Simulation summary

[PET-MAD-S 1.6+D3(BJ) (machine-learned potential)] In2GaP2Sb in I-4m2, (100) surface, 6.3 Å film: surface energy = 0.8 J/m²
[PBEsol+SOC] Mo3WSe5Te3 in Pm, neutral tungsten-on-tellurium antisite defect (W_{Te}) (site 3 of 3), 24 atoms per supercell (remark: doubtful: the moment doesn't fit the electron count, so bands are partly filled on this k-mesh): net spin moment of the cell = 1.432 μB, largest spin moment on one atom = 0.603 μB, largest orbital moment on one atom, in size = 0.070 μB
[HISS] AlCdCuTe3(010) surface in Cm, 6.5 Å slab: theoretical smallest direct gap = 1.953 eV
[PBEsol+D3(BJ)] Ga6Te2Se3S in Cm: mean electron effective mass = 0.21 electron masses
[PBEsol] Rh7ScCa2P3 in I-4m2, neutral phosphorus-site vacancy (V_{P}) (4-fold site), 26 atoms per supercell: density of states within about 0.4 eV of the Fermi level = 0.699 states/eV per atom
[HSE06] InCrS3 in Cmc21, sheet, 1 layer: largest spin moment on one atom = 3.011 μB
[PBEsol] MgYSn2 in P4/mmm, neutral Mg-on-Sn antisite, 32-atom cell, from the pure elements: formation energy = 0.4 eV
[v2-sregTM] Ti4Ta2C5 in C2/m, (110) surface, 4.4 Å film: work function = 3.3 eV
[HSE06] D019 InTi3, indium-site tin (Sn_{In}), substituted fraction x = 1/6: substitution energy = -0.8 eV
[HSE12s] In4CuAg2(001) surface in C2/m, 16.2 Å slab (remark: doubtful: it includes the strain energy of another functional's geometry): surface energy = 0.6 J/m²
[HSE06] Ca4Cs4AsPSb2 in I4mm: volume = 40 Å³ per atom
[HLE17] RbCsBr2F2 in Cmcm (remark: doubtful): hole mass (harmonic mean over directions) = 3.810 m_e
[r2SCAN] Ga3InP2Sb2 in P-4m2, gallium-site germanium (Ge_{Ga}) (next to 4 Sb), substituted fraction x = 1/12: substitution energy = 1.2 eV
[PBEsol] In8AuNi3 in Ibam: volume = 19 Å³ per atom
[HSE06] Ni2AlO4 in I41/amd, neutral Ni vacancy, 28-atom cell, from the pure elements (remark: doubtful: it includes the strain energy of another functional's geometry): formation energy = 4.3 eV
[r2SCAN+D3(BJ)] MgCd4Zn3O8 in P3m1, neutral Zn vacancy (site 1 of 3), 48-atom cell: net spin moment of the cell = 1.995 μB, largest spin moment on one atom = 0.635 μB
[PBEsol] AuSb in Pnma, antimony-site indium (In_{Sb}), substituted fraction x = 1/16: density of states within about 0.4 eV of the Fermi level = 0.379 states/eV per atom
[r2SCAN+rVV10] Mn2Cl2BrI in Cm, manganese-site copper (Cu_{Mn}) (next to 3 Br and 3 Cl), substituted fraction x = 1/8 (remark: doubtful): substitution energy = 2.7 eV
[optPBE-vdW] Ga2RuY6(10-10) surface in P-62m, 20.0 Å slab: density of states within about 0.2 eV of the Fermi level = 1.171 states/eV per atom
[HSE06] In2PAs in Pca21, neutral arsenic-on-indium antisite defect (As_{In}) (next to 1 As and 3 P), 32 atoms per supercell: theoretical widest gap near the Fermi level = 0.743 eV, theoretical gap between filled and empty levels = 0.743 eV
[WC] Zn5S2Se3 in Cm, selenium-site arsenic (As_{Se}) (site 2 of 3), substituted fraction x = 1/9 (remark: doubtful: it includes the strain energy of another functional's geometry): substitution energy = 2.0 eV
[r2SCAN+D3(BJ)-ATM] AuV5 in Cmmm, neutral vanadium-on-gold antisite defect, 24 atoms per supercell: density of states within about 0.4 eV of the Fermi level = 1.009 states/eV per atom
[r2SCAN+D4] Ca5SrO6 in C2/m, calcium-site bismuth (Bi_{Ca}) (site 1 of 3), substituted fraction x = 1/15: net spin moment of the cell = 1 μB, largest spin moment on one atom = 0.192 μB
[LDA] AlNi3U2(10-10) surface in P63/mmc, 13.4 Å slab (remark: doubtful: it includes the strain energy of another functional's geometry): surface energy = 2.3 J/m²